Crystal & Case & Method & Remark & Equivalent sphere diameter below which it is more stable than the wurtzite (P63mc) phase (at that phase's density) [nm] \\
\hline
a Wulff-shaped particle of rock salt (Fm-3m) ZnO & with water at a chemical potential of -1.0 eV from a free molecule's energy at 0 K, from bulk and surface energies alone & one-shot HSE06 on r2SCAN+rVV10 orbitals and geometries & the same calculation in r2SCAN+rVV10 missed its lab check; rough under about 2 nm & 0.79 \\